[DFT-r2SCAN] Ni3RuSi2(102) surface (Pmc2_1): adsorption energy of the undissociated H2S molecule with the r²SCAN meta-GGA = -0.93 eV
[DFT-r2SCAN] Cu3Pt4Si(114) surface (I4/mmm): adsorption energy of the undissociated H2S molecule with the r²SCAN meta-GGA = -0.79 eV